monoclinic ordered Ta$_{1.5}$Nb$_{0.5}$NiSi$_2$ (space group Cm)
functional: MACE-MPA-0 (machine-learned potential)
volume: 14 Å^3/atom

orthorhombic ordered In$_{0.8}$Ga$_{0.2}$N (100) surface (space group Imm2), thickness t = 6.9 Å
functional: SOGGA
electron affinity (EA): 4.5 eV